| Formula | Case | Functional | Remark | Reacting Si–C bond distance at the saddle point [Å] | Reacting Ru–O bond distance at the saddle point [Å] | Reacting Si–O bond distance at the saddle point [Å] | Reacting Ru-C distance at the transition state, shortest of 5 [Å] | Reacting Ru-C distance at the transition state, longest of 5 [Å] |
|---|---|---|---|---|---|---|---|---|
| amorphous SiO$_2$ surface with an OH density of 4.1 nm⁻² | reaction O-[C3H9Si]* + RuCp2 → O-Ru(C5H5)* + [C3H9Si]C5H5 (RuCp2 = bis(cyclopentadienyl)ruthenium) at a full inhibitor layer of (dimethylamino)trimethylsilane (bound by SiMe3(NMe2) + H* → SiC3H9* + C2H7N; 2.8 per nm²), less one molecule per cell,, supercell area of 1.45 nm² | r2SCAN+rVV10 | an unconfirmed saddle; one patch of a glass that a learned potential made; the slab has a lower form | 2.16 | 2.56 | 2.12 | 2.16 | 2.55 |